First-principles data

We ran r2SCAN-D4//ωB97X-D3(BJ) on the gas-phase dissociative electron attachment e⁻ + InH2(OH2) → InH(OH2)⁻ (as loosely held pieces) + H (remark: not checked against measurements) and found that its thermodynamic threshold energy at 0 K is 1.05 eV. We ran HSE06 on r2SCAN geometries on an O atom (bonded to 2 In and 1 Ga; to 3 In and 1 Ga without the defect; 2.39 Å from the defect) at an O vacancy (charge 0; the missing O was bonded to 4 In; nearest metals In at 1.9 Å, In at 2.1 Å, In at 2.3 Å, In at 3.0 Å and Ga at 3.2 Å) in amorphous ternary oxide containing indium and gallium in a mole ratio of 3 to 1 (remark: such values missed their lab check; a learned potential made the glass; it may ionize in a larger cell) and found that its ¹⁷O quadrupole coupling constant (C_Q) is 4.46 MHz. We ran r2SCAN+rVV10 on coherently strained W on Nb(100) (2 monolayers) and found that its electronic work function (EWF) is 4.13 eV, its closest film–substrate contact to Nb, first film layer is 2.87 Å, its atoms-in-molecules (AIM) charge per atom of the first layer is -0.26 e, its top-layer spin magnetic moment per atom (Hirshfeld, absolute value) is 0.60 μ_B and its Ed − EF of the surface layer is 0.11 eV. We ran rev-vdW-DF2 on H2 adsorbed on Ir(111) precovered with 16.5 Si per nm² (1.03 nm² cell) (remark: the surface itself rearranges; the layer has a lower arrangement that the search missed; the layer is metastable) and found that its net Bader charge of the adsorbate is -0.01 e, its ΔΦ_ads is 0.16 eV and its harmonic ν_max of the adsorbate is 4265 cm-1. When H2S adsorbed on AlN(0001) with OH on 3/4 of the top Al atoms and H2O on the remaining 1/4 (coverage 1.00 per nm², intact) is calculated with r2SCAN+rVV10 (remark: not checked against measurements; the slab has an unscreened polarization field; the surface is metastable, as it has a lower form), the electronic adsorption energy ΔE_ads, exothermic negative is -0.31 eV. We ran PBE0-D3(BJ)//ωB97X-D3(BJ) on the O⁻ + ClO⁺ ion-pair channel of gas-phase ClO2 under electron impact (remark: not checked against measurements) and found that its thermodynamic threshold energy at 0 K is 11.99 eV. When the reaction IrBr(CO)3(g) + e⁻ → Ir(CO)3⁺(g) + Br(g) + 2e⁻ is calculated with B2GP-PLYP-D3(BJ)//ωB97X-D3(BJ) (remark: not checked against measurements), the thermodynamic threshold energy at 0 K is 11.29 eV. We ran r2SCAN+rVV10 with HSE06 band edges on a Mo interstitial (Mo_{i}) in h-BN (in the growth that favours it most, with chemical potentials relative to the elements of 0 eV for Mo) (remark: a lower state may be missing; an unsure finite-size correction; not checked against measurements) and found that its defect formation energy ΔHD,q (q = +3, EF = EV) is 1.97 eV and its defect formation energy ΔHD,q (q = +2, EF = EV) is 1.17 eV. When the reaction SiOC(CH3)(CHC(CH3)(O))* → acac* + Si* on Si-terminated IrSi(011) (axes b < a < c) (acac: acetylacetonate) is calculated with RPBE//rev-vdW-DF2 (remark: not checked against measurements), the reaction energy with each species adsorbed separately is 0.39 eV. We ran B2GP-PLYP-D3(BJ)//ωB97X-D3(BJ) on the F⁻ + CoCl⁺ ion-pair channel of gas-phase CoFCl under electron impact (remark: not checked against measurements) and found that its thermodynamic threshold energy at 0 K is 10.39 eV. We ran r2SCAN+rVV10 on tetragonal Hf0.5Zr0.5O2 in P42/nmc with La at 6.25% of the cation sites, compensating O vacancies at 1.56% and non-compensating O vacancies at 3.12% of the O sites (stress-free, one quasi-random Hf15Zr15La2O61 cell) (remark: the tetragonal cell is distorted, and is tetragonal only on average) and found that its theoretical density is 8.116 g cm⁻³ and its effective frequency of the polar phonons is 241 cm-1. When the reaction Al(Me-amd)(CH3)2* → Al(Me-amd)(CH3)* + CH3* on Cu(111) (Me-amd: N,N'-dimethylacetamidinate) is calculated with rev-vdW-DF2 (remark: this method missed its lab check), the reaction barrier measured from the adsorbed reactant is 0.38 eV and the apparent activation energy relative to the gas-phase reactant is -0.57 eV. When a regular Si-O bond near the interface of HfO2/SiO2 on Si0.75Ge0.25(001) strained to Si (0.5 Å into the amorphous SiO2 from interface 1, the upper (001) face of Si0.75Ge0.25 against SiO2, total charge 0, reaction: Si-O + H2O → Si-OH + H-O) is calculated with RPBE (remark: one path at one site in one model; the end differs between HSE06 and r2SCAN; not checked against measurements), the energy change from the isolated neutral site and gaseous H2O to the final state is 1.34 eV. When the gas-phase dissociative ionization e⁻ + GeMe3Br → GeMe3⁺ + Br + 2 e⁻ is calculated with B2GP-PLYP-D3(BJ)//ωB97X-D3(BJ) (remark: not checked against measurements), the thermodynamic threshold energy at 0 K is 10.14 eV. When the band of the bend of SiH bonded to Ge and two Si (2 modes per cell) at the reacting site after the step Si2H6(g) → Si2H5* + H* (at two bonded surface atoms (bare Ge and bare Ge)) on otherwise H-passivated (110) surface of Si (1.3 nm² cell) is calculated with DFT (PBEsol) (remark: not checked against measurements; the product may have lower forms), the infrared intensity per cell for polarization perpendicular to the surface is 1.4 km/mol. We ran r2SCAN meta-GGA on O interstitial in 3:1:1 (In:Ga:Zn) amorphous In-Ga-Zn oxide (at a site where it rests at charge 0 as a peroxide ion, with O bonded to In at 2.16 Å, In at 2.19 Å, and O bonded to In at 2.16 Å, In at 2.19 Å, Zn at 2.48 Å) (remark: a learned potential made the glass; not checked against measurements, and a related check on crystals missed; the RPA puts such levels lower in energy; one site in one model) and found that its (0/2-) thermodynamic transition level below the conduction band edge is 0.59 eV. When La on Si's site in 3C-SiC in F-43m (charge -1, no free-carrier scattering, 1e20 defects/cm³) is calculated with HSE06 (partly with r2SCAN force constants) + T-matrix and Boltzmann transport (remark: the same calculation in r2SCAN missed its lab check on dopants that give free carriers; may not be converged in the phonon mesh; from a small supercell, whose images affect the defect strongly), the κL (300 K, defect mass perturbation only) is 201 W/m·K. We ran HSE06 hybrid DFT on interstitial-type H defect near the boundary of non-crystalline HfO2 on non-crystalline SiO2 (4.0 Å into the amorphous SiO2 from interface 2, bonded to 1 O at charge +1, bonded to 1 Si at charge -1) (remark: one site in one model; a metastable level; includes a wider rearrangement of the stack; its depth differs with its charge; this method missed its lab check; includes rebonding) and found that its 1D configuration coordinate offset ΔQ, charge states 0/-1 is 21.0 amu^½ Å. When water-induced Ge–Cl scission in Ge(OH)3-Cl under aqueous conditions (3 further explicit waters, in pure water, associative path) is calculated with ωB97M-V/SMD//B3LYP-D4 (remark: this method missed its lab check), the gas-phase electronic contribution to ΔG‡ at 25 °C is -30.9 kJ/mol, the continuum solvation component of the Gibbs free energy barrier at 25 °C is -2.6 kJ/mol, the ΔZPE term of the free-energy barrier ΔG‡ at 25 °C is 12.6 kJ/mol, the thermal correction to ΔH‡ at 25 °C (ZPE not included) is -5.4 kJ/mol and the activation entropy term −TΔS‡ at 25 °C is 54.6 kJ/mol. We ran PBEsol (partly with r2SCAN force constants) + T-matrix and Boltzmann transport on a substitutional vanadium impurity at the Sn site in cassiterite (SnO2) (charge +1, no free-carrier scattering, 1e20 defects/cm³, averaged over directions) (remark: the same calculation in r2SCAN missed its lab check on dopants that give free carriers; the defect's scattering is probably a little low; the change in the bonds probably reaches beyond the atoms calculated) and found that its phononic thermal conductivity kph at 200 K is 43.8 W/m·K, its phononic thermal conductivity kph at 400 K is 22.2 W/m·K and its phononic thermal conductivity kph at 600 K is 14.8 W/m·K. When bond-breaking attack by water, assisted by H2NCH2CH2NH2, on the Si–O bond of the low-k SiOCH model cluster Si(OSiH3)2(CH3)–OSiH3 in the aqueous phase (3 further explicit waters, etchant at 1 mol/L, associative path) is calculated with LC-ωPBE-D3(BJ)/SMD//B3LYP-D4 (remark: this method missed its lab check), the Gibbs energy change ΔG for forming the prereaction complex from the separated reactants at 25 °C is 26.6 kJ/mol, the first transition-state free energy with respect to infinitely separated reactants (silicon–oxygen bond formation and hydrogen transfer, 25 °C) is 62.6 kJ/mol, the Gibbs free energy change for forming the intermediate adduct from the separated reactants at 25 °C is 39.8 kJ/mol, the free energy of the second transition state (Si–O bond breaking) relative to the isolated reactants at 25 °C is 55.4 kJ/mol and the Gibbs free energy of the product complex relative to the separated reactants at 25 °C is 13.4 kJ/mol. When the F adatom on clean rutile TiO2(110) (coverage 0.87 per nm²) is calculated with r2SCAN+rVV10 (remark: a self-trapped state could be lower; the gap nearly closes, so it's sensitive to the cell and method), the adsorption-induced deformation energy of the surface is 1.79 eV, the E_int between the deformed adsorbate and surface is -4.30 eV, the nonlocal vdW term of the adsorption energy is -0.07 eV, the ΔZPVE upon adsorption is 0.06 eV and the highest-frequency harmonic mode of the adsorbate is 730 cm-1. We ran r2SCAN-D4//ωB97X-D3(BJ) on the gas-phase dissociative electron attachment e⁻ + HfCpF3 → HfCpF2⁻ + F (remark: not checked against measurements) and found that its thermodynamic threshold energy at 0 K is 6.32 eV. We ran r2SCAN+rVV10 on the reaction N-H* + Ru(EtCp)2 → N-Ru(EtCp)* + EtCpH (Ru(EtCp)2 = bis(ethylcyclopentadienyl)ruthenium) at a full inhibitor layer of acetic acid (bound by AcOH + NH2* → C2H3O2* + NH3; 4.3 per nm²), less one molecule per cell, on a-Si3N4 with 4.3 NH2/nm² and 4.3 NH/nm² (1.16 nm² cell) (remark: not checked against measurements; its edge-sharing tetrahedra may be unusually reactive; one patch of a glass that a learned potential made; the slab has a lower form) and found that its reaction energy before product desorption, relative to the separated reactants is 1.27 eV.